[r2SCAN] Nb2TiSnS8 in P-1, triclinic, -1.5% uniaxial deformation along [001]: theoretical band gap E_g = 0.0 eV
[r2SCAN0+SOC] Ge2N2O in Cmc21, orthorhombic: theoretical band gap E_g = 5.7 eV
[DSH] RbLi2SbBr6 in R-3, rhombohedral, (0001) in-plane biaxial strain of -0.8%: theoretical band gap E_g = 5.0 eV
[HSE06] Ca3BeN2O in P4/mmm: theoretical band gap E_g = 2.3 eV